Calculated properties

According to r²SCAN+rVV10, the reaction Ru(EtCp)2 → C14H17Ru* + H* (by C-H scission; Ru(EtCp)2 = bis(ethylcyclopentadienyl)ruthenium) at a full inhibitor layer of butylphosphonic acid (bound by BuPO3H2 + OH* → PC4H10O3* + H2O; 3.8 per nm²), less one molecule per cell, on disordered RuO2 layer on Ru(0001), with 3.8 OH per nm² (a model of ruthenium's native oxide) (1.57 nm² cell) (remark: not checked against measurements; a higher saddle may lie on the way; an unconfirmed saddle; one patch of a glass that a learned potential made; the reference layer relaxed to a lower form) has a ΔE‡ (from the adsorbed state) of 2.08 eV.